Computed values

1. YSbSe3(001) surface (space group #62): HSE06, as a correction to r2SCAN+rVV10 HSE06 ionization potential of the most stable surface 5.72 eV, E_vac − EC (HSE06) 4.42 eV
2. SrCaSi (space group Pnma), (001) surface: HSE06, as a correction to r2SCAN+rVV10 (remark: about 0.4 eV more on a face of like energy) HSE06 ionization potential of the most stable surface 2.55 eV, E_vac − EC (HSE06) 1.72 eV
3. Cu2ZnSiTeSe3(1-11) surface (space group #1): HSE06, as a correction to r2SCAN+rVV10 (remark: from the mean of two faces 0.8 eV apart; a learned potential puts a cut that couldn't be used 0.11 J/m² lower) HSE06 ionization potential of the most stable surface 6.21 eV, E_vac − EC (HSE06) 4.24 eV
4. CuInSeS(110) surface (space group #9): HSE06, as a correction to r2SCAN HSE06 ionization potential of the most stable surface 5.77 eV, E_vac − EC (HSE06) 4.70 eV
5. pyrite-type GeN2(100) surface: HSE06, as a correction to r2SCAN+rVV10 HSE06 ionization potential of the most stable surface 6.12 eV, E_vac − EC (HSE06) 2.19 eV
6. scheelite-type BaMoO4 (space group I41/a), (001) surface: HSE06, as a correction to r2SCAN+rVV10 HSE06 ionization potential of the most stable surface 8.01 eV, E_vac − EC (HSE06) 2.45 eV
7. ordered MgTe0.5Se0.5(11-20) surface (space group #160): HSE06, as a correction to r2SCAN+rVV10 HSE06 ionization potential of the most stable surface 6.06 eV, E_vac − EC (HSE06) 3.32 eV
8. SrAs2O4(100) surface (space group #12): HSE06, as a correction to r2SCAN+rVV10 HSE06 ionization potential of the most stable surface 6.52 eV, E_vac − EC (HSE06) 1.68 eV